Simulation summary

1. FeLu<sub>2</sub>KO<sub>6</sub> (R-3): DFT (r2SCAN) bulk modulus 86 GPa